Simulation summary

r2SCAN+rVV10 run on C (carbon) in R-3m, nanosheet, 4-layer finished: cleavage energy E_cl = 0.4 J/m^2
r2SCAN run on Ni2InSb (nickel indium antimonide) in Pmn21, (1 0 0) surface, 3.8 Å thick (remark: doubtful: it includes the strain energy of another functional's geometry) finished: surface formation energy = 0.9 J/m^2
PBE0@PBE run on SiC (silicon carbide) in P-6m2, nanosheet, 4-layer finished: calculated lowest direct bandgap = 3.214 eV [observed: bulk SiC (3C, F-43m): smallest direct gap 6.0 eV (298 K)]
r2SCAN run on CsCl-type HgLi in Pm-3m finished: D(E) averaged from about 0.4 eV below to about 0.4 eV above E_F = 0.305 states/eV per atom
PBEsol run on AlAsPTl in P3m1, Pb_{Tl} center, substituted fraction x = 1/9 finished: lattice parameter a = 4.103 Å, lattice constant c = 6.855 Å, mean distance between the dopant and its 4 nearest neighbours = 2.679 Å, relative change in volume per atom = 0.471 %
PBEsol+D3 run on ordered GaTe0.25S0.25Se0.5 in P3m1 finished: K_0 = 33 GPa
HSE06@PBE run on LiF (lithium fluoride) in I4/mmm, biaxially strained by +0.5% in the (001) plane finished: calculated largest eigenvalue gap in the neighborhood of the Fermi level = 10.97 eV, calculated ε(lowest unoccupied) − ε(highest occupied) = 10.97 eV [observed: unstrained LiF (Fm-3m): band gap 13.6 eV (direct, at zone centre)]
r2SCAN run on CoFe6Ni2Pd2Pt in Cm (remark: doubtful: it includes the strain energy of another functional's geometry) finished: mixing energy relative to Fe3PtPdNi and Fe3CoPdNi in the Amm2 structure = 8.507 meV/atom
LDA run on ordered In0.5Ga0.5P0.5As0.5 in R3m, In_{i}^0 center, 28-atom simulation cell finished: calculated ε(lowest unoccupied) − ε(highest occupied) = 0.000 eV
optB86b-vdW run on Ta2NbGe6 (tantalum niobium germanide), slab cut parallel to the (001) plane, film thickness ca. 14 Å, {0001} surface in the underlying hexagonal setting, Ti substitution at the outermost Ta positions finished: D(E) averaged from about 0.2 eV below to about 0.2 eV above E_F = 0.687 states/eV per atom
HSE06@PBE run on PtPdSe4 (platinum palladium selenide) in P21/c, (0 0 1) surface, 5.9 Å thick finished: ionization energy = 5.8 eV
PET-OMat-S (machine-learned potential) run on Fe-Co-Ni compound Fe3Co2Ni in P2/m finished: cell volume per atom = 11 Å3/atom
PBE run on Sn3H (tin hydride), nanosheet finished: lattice parameter a = 4.709 Å, unit-cell parameter b = 6.660 Å, out-of-plane distance between the outermost atoms = 14.49 Å
PET-OMat-S (machine-learned potential) run on Cu3Au-type Ag3Au finished: enthalpy of mixing ΔH_mix with respect to pure Fm-3m gold and Fm-3m silver = -55.22 meV/atom
PBE run on Co-Ag-Cu compound CoAgCu3 in Imm2, (0 1 0) surface, 7.3 Å thick finished: magnetization M = 0.4 μB/atom
r2SCAN run on Re3MoO12 (rhenium molybdenum oxide) in P4/mmm, Vac_{O}^0 center (site 1 of 4), relative to the pure elements, supercell of 32 atoms (remark: doubtful) finished: formation energy E_f = 4.0 eV
HSE06 run on (1 0 0) rutile germanium dioxide surface in P42/mnm, 6.7 Å thick finished: calculated lowest direct bandgap = 3.935 eV [observed: bulk GeO2 (rutile, P42/mnm): optical gap 5.35 eV (direct-allowed transition)]
PBE run on HfZrTaS6, neutral S vacancy (next to 1 Hf and 2 Ta) in a sheet, 27-atom cell (remark: doubtful) finished: D(E) averaged from about 0.4 eV below to about 0.4 eV above E_F = 0.332 states/eV per atom
PBE0@PBE run on SiTe2 in I-42d, (110) surface, 11.1 Å film finished: calculated lowest direct bandgap = 2.304 eV
PBEsol run on auricupride (AuCu3), (1 1 1) surface, 4.3 Å thick finished: nearest-neighbor distance averaged over all atoms = 2.561 Å, film thickness measured between the outermost atomic centers = 2.326 Å, minimum distance between any two atoms = 2.539 Å
MACE-MPA-0 (machine-learned potential) run on Zn2HfSnO6 (zinc hafnium tin oxide) in P21/c, (0 1 0) surface, 5.4 Å thick finished: surface formation energy = 1.0 J/m^2
PBE run on osbornite (titanium nitride), (0 0 1) surface, 4.2 Å thick finished: D(E) averaged from about 0.2 eV below to about 0.2 eV above E_F = 0.551 states/eV per atom
PBE+D3(BJ) run on NbWS4 (niobium tungsten sulfide) in Cm, nanosheet, 2-layer finished: D(E) averaged from about 0.2 eV below to about 0.2 eV above E_F = 0.458 states/eV per atom
PBEsol run on Fe-Ni compound Fe2Ni3, slab cut parallel to the (100) plane, ~7 Å slab cut parallel to {211} of the cubic parent structure, with Pt occupying the outermost Fe sites finished: D(E) averaged from about 0.2 eV below to about 0.2 eV above E_F = 1.160 states/eV per atom, spin polarisation in the vicinity of the Fermi level = -50.87 %, largest local magnetic moment (spin contribution) = 2.645 Bohr magnetons
SevenNet-0 (machine-learned potential) run on ordered Ta0.5Nb0.5As0.5P0.5 in Imm2 finished: lowest optical phonon frequency at Γ (imaginary shown as negative) = 114.2 cm-1
r2SCAN run on (1 1 0) zinc-blende aluminum phosphide surface in F-43m, 7.7 Å thick (remark: doubtful: it includes the strain energy of another functional's geometry) finished: surface formation energy = 1.0 J/m^2
PET-OMat-S (machine-learned potential) run on Ga4N3P in P-43m finished: cell volume per atom = 14 Å3/atom
PBE+D3(BJ) run on (11-20) Al2AsGaP2 surface in P3m1, 7.9 Å thick finished: electron affinity χ = 4.3 eV
PBE run on alpha-germanium nitride, Vac_{N}^0 center (site 4 of 4), 28-atom simulation cell finished: avg. 1NN radial relaxation around the defect (+ outward, − inward) = -0.086 Å, maximum host-atom displacement = 0.087 Å
GFN1-xTB (tight binding) run on PtSe2 (platinum diselenide), nanosheet finished: calculated E_gap = 1.0 eV
PBEsol run on Nb3Mo3Al2 in Pmm2, Ge substituting for Al (site 1 of 2), 25% Ge (remark: doubtful) finished: D(E) averaged from about 0.4 eV below to about 0.4 eV above E_F = 0.710 states/eV per atom
PBE run on MoCoSi in Pnma, (001) surface, 10.4 Å film finished: nearest-neighbor distance averaged over all atoms = 2.355 Å, film thickness measured between the outermost atomic centers = 9.030 Å, minimum distance between any two atoms = 2.247 Å